Calculated properties

reduced-density amorphous InGaZnO4 (ρ = 5.53 g cm⁻³), O atom (neighbours Ga at 1.85 Å (which has 3 O), Zn at 1.94 Å (4 O), In at 2.12 Å (6 O); 2.89 Å from the defect) at an O vacancy (charge 0; the missing O was bonded to 1 In, 1 Ga and 1 Zn; nearest metals Ga at 1.6 Å, In at 1.8 Å, Zn at 1.9 Å, Zn at 3.1 Å and Zn at 3.1 Å), spectral broadening 1 eV, measured ZnO peak used as the energy calibration standard
functional: r2SCAN with half a core hole
remark: not checked against measurements; a learned potential made the glass; includes a lasting rearrangement of the glass
peak cross-section of the O K-edge absorption (1st of 4 peaks): 0.70 Mb
peak cross-section of the O K-edge absorption (2nd of 4 peaks): 1.00 Mb
peak cross-section of the O K-edge absorption (3rd of 4 peaks): 0.87 Mb
peak cross-section of the O K-edge absorption (4th of 4 peaks): 0.49 Mb

amorphous In-Ga-Zn oxide (In:Ga:Zn = 1:3:6), O atom (neighbours Zn at 1.85 Å (which has 3 O), Zn at 1.90 Å (4 O), Zn at 1.94 Å (4 O); 2.81 Å from the defect) at an O vacancy (charge 0; the missing O was bonded to 1 In, 1 Ga and 1 Zn; nearest metals Ga at 1.7 Å, In at 1.8 Å, Zn at 2.5 Å, Zn at 3.3 Å and Zn at 3.5 Å), 1 eV broadening, energy scale calibrated to ZnO's measured peak
functional: r2SCAN with half a core hole
remark: not checked against measurements; a learned potential made the glass
peak cross-section of the O K-edge absorption (1st of 4 peaks): 0.98 Mb
peak cross-section of the O K-edge absorption (2nd of 4 peaks): 1.02 Mb
peak cross-section of the O K-edge absorption (3rd of 4 peaks): 0.56 Mb
peak cross-section of the O K-edge absorption (4th of 4 peaks): 0.46 Mb

In2O3 (amorphous), O atom (neighbours In at 2.12 Å (which has 5 O), In at 2.15 Å (6 O), In at 2.19 Å (5 O), In at 2.20 Å (5 O)), defect-free quenched configuration #4, spectral broadening 1 eV, measured ZnO peak used as the energy calibration standard
functional: r2SCAN with a full core hole
remark: not checked against measurements; a learned potential made the glass
peak cross-section of the O K-edge absorption (1st of 3 peaks): 1.26 Mb
peak cross-section of the O K-edge absorption (2nd of 3 peaks): 0.62 Mb
peak cross-section of the O K-edge absorption (3rd of 3 peaks): 0.68 Mb

amorphous InGaZnO_x (In/Ga/Zn molar ratio 3/1/1), O atom (of a hydroxyl; neighbours In at 2.13 Å (which has 6 O), In at 2.18 Å (6 O), In at 2.25 Å (6 O); H at 0.975 Å; 0.98 Å from the defect) at interstitial H (charge +1; as a hydroxyl; nearest metals In at 2.4 Å, In at 2.5 Å, In at 2.6 Å, Ga at 3.1 Å and In at 3.1 Å), spectral broadening 1 eV, measured ZnO peak used as the energy calibration standard
functional: r2SCAN with half a core hole
remark: not checked against measurements; a learned potential made the glass
peak cross-section of the O K-edge absorption (1st of 2 peaks): 1.28 Mb
peak cross-section of the O K-edge absorption (2nd of 2 peaks): 1.35 Mb

amorphous oxide of In and Zn in the atomic ratio 1:3, O atom (neighbours Zn at 1.98 Å (which has 4 O), Zn at 1.99 Å (4 O), Zn at 2.06 Å (3 O), In at 2.10 Å (5 O); 2.74 Å from the defect) at an O vacancy (charge 0; the missing O was bonded to 2 In and 2 Zn; nearest metals Zn at 1.6 Å, Zn at 1.8 Å, In at 1.9 Å, In at 2.8 Å and Zn at 2.9 Å), spectral broadening 1 eV, measured ZnO peak used as the energy calibration standard
functional: LAK with a full core hole on r2SCAN geometries
remark: not checked against measurements; a learned potential made the glass
peak cross-section of the O K-edge absorption (1st of 3 peaks): 0.83 Mb
peak cross-section of the O K-edge absorption (2nd of 3 peaks): 0.76 Mb
peak cross-section of the O K-edge absorption (3rd of 3 peaks): 0.34 Mb

Ga2O3 (amorphous), O atom (neighbours Ga at 1.93 Å (which has 4 O), Ga at 1.94 Å (4 O), Ga at 2.07 Å (5 O), Ga at 2.30 Å (5 O)), defect-free quenched configuration #1, spectral broadening 1 eV, measured ZnO peak used as the energy calibration standard
functional: r2SCAN with half a core hole
remark: not checked against measurements; a learned potential made the glass
peak cross-section of the O K-edge absorption (1st of 2 peaks): 1.47 Mb
peak cross-section of the O K-edge absorption (2nd of 2 peaks): 1.15 Mb

amorphous InGaZnO_x (In/Ga/Zn molar ratio 1/3/2), O atom (neighbours Ga at 1.82 Å (which has 4 O), Zn at 1.94 Å (4 O), Zn at 1.98 Å (4 O); 2.89 Å from the defect) at an O vacancy (charge +2; the missing O was bonded to 3 Ga; nearest metals Ga at 2.3 Å, Ga at 2.6 Å, Ga at 2.8 Å, Ga at 2.8 Å and Zn at 2.9 Å), spectral broadening 1 eV, measured ZnO peak used as the energy calibration standard
functional: LAK with a full core hole on r2SCAN geometries
remark: not checked against measurements; a learned potential made the glass
peak cross-section of the O K-edge absorption (1st of 2 peaks): 1.22 Mb
peak cross-section of the O K-edge absorption (2nd of 2 peaks): 0.48 Mb

amorphous InGaZnO_x (In/Ga/Zn molar ratio 4/1/1), O atom (of a hydroxyl; neighbours In at 2.12 Å (which has 5 O), In at 2.21 Å (6 O), Zn at 2.36 Å (5 O); H at 0.984 Å; 0.98 Å from the defect) at interstitial H (charge +1; as a hydroxyl; nearest metals Ga at 2.5 Å, In at 2.5 Å, In at 2.5 Å, Zn at 2.7 Å and In at 3.3 Å), spectral broadening 1 eV, measured ZnO peak used as the energy calibration standard
functional: r2SCAN with half a core hole
remark: not checked against measurements; a learned potential made the glass
peak cross-section of the O K-edge absorption (1st of 4 peaks): 0.90 Mb
peak cross-section of the O K-edge absorption (2nd of 4 peaks): 0.91 Mb
peak cross-section of the O K-edge absorption (3rd of 4 peaks): 1.01 Mb
peak cross-section of the O K-edge absorption (4th of 4 peaks): 0.94 Mb

amorphous InGaZnO_x (In/Ga/Zn molar ratio 2/2/1), O atom (neighbours Ga at 1.92 Å (which has 5 O), Zn at 2.03 Å (5 O), In at 2.14 Å (6 O), In at 2.28 Å (6 O)), defect-free quenched configuration #1, spectral broadening 1 eV, measured ZnO peak used as the energy calibration standard
functional: LAK with a full core hole on r2SCAN geometries
remark: not checked against measurements; a learned potential made the glass
peak cross-section of the O K-edge absorption (1st of 3 peaks): 0.93 Mb
peak cross-section of the O K-edge absorption (2nd of 3 peaks): 0.59 Mb
peak cross-section of the O K-edge absorption (3rd of 3 peaks): 0.84 Mb

amorphous oxide of In and Ga in the atomic ratio 3:1, O atom (neighbours Ga at 1.84 Å (which has 4 O), In at 2.08 Å (5 O), In at 2.13 Å (5 O); 2.16 Å from the defect) at an O vacancy (charge +2; the missing O was bonded to 4 In; nearest metals In at 2.3 Å, In at 2.3 Å, In at 2.5 Å, In at 3.0 Å and In at 3.2 Å), spectral broadening 1 eV, measured ZnO peak used as the energy calibration standard
functional: r2SCAN with a full core hole
remark: not checked against measurements; a learned potential made the glass; includes a lasting rearrangement of the glass
peak cross-section of the O K-edge absorption (the only peak): 1.17 Mb

amorphous oxide of In and Ga in the atomic ratio 1:1, O atom (neighbours Ga at 1.88 Å (which has 3 O), In at 2.12 Å (6 O), In at 2.17 Å (6 O); 3.1 Å from the defect) at an O vacancy (charge 0; the missing O was bonded to 1 In and 2 Ga; nearest metals Ga at 1.5 Å, Ga at 1.6 Å, In at 2.3 Å, In at 3.5 Å and Ga at 3.6 Å), spectral broadening 1 eV, measured ZnO peak used as the energy calibration standard
functional: r2SCAN with half a core hole
remark: not checked against measurements; a learned potential made the glass; includes a lasting rearrangement of the glass
peak cross-section of the O K-edge absorption (1st of 4 peaks): 0.98 Mb
peak cross-section of the O K-edge absorption (2nd of 4 peaks): 0.94 Mb
peak cross-section of the O K-edge absorption (3rd of 4 peaks): 0.87 Mb
peak cross-section of the O K-edge absorption (4th of 4 peaks): 0.39 Mb

amorphous InGaZnO_x (In/Ga/Zn molar ratio 5/1/3), O atom (neighbours Ga at 1.95 Å (which has 4 O), In at 2.10 Å (6 O), In at 2.12 Å (6 O); 3.27 Å from the defect) at an O vacancy (charge 0; the missing O was bonded to 1 Ga and 2 Zn; nearest metals Ga at 1.6 Å, Zn at 1.7 Å, Zn at 1.7 Å, Zn at 3.0 Å and Zn at 3.2 Å), spectral broadening 1 eV, measured ZnO peak used as the energy calibration standard
functional: r2SCAN with half a core hole
remark: not checked against measurements; a learned potential made the glass
peak cross-section of the O K-edge absorption (1st of 3 peaks): 0.98 Mb
peak cross-section of the O K-edge absorption (2nd of 3 peaks): 1.08 Mb
peak cross-section of the O K-edge absorption (3rd of 3 peaks): 0.53 Mb